Computed values

Compound	Space group	Theory	Elastic modulus c11 [GPa]	Elastic modulus c12 [GPa]	Elastic modulus c13 [GPa]	Elastic modulus c33 [GPa]	Elastic modulus c44 [GPa]	Elastic modulus c15 [GPa]
AgMnIrO6	P-31c	r2SCAN meta-GGA	257	119	60.5	103	15.0	-11.4
CaPtRhO6	P-31c, #163	r2SCAN meta-GGA	227	121	75.5	102	48.8	8.8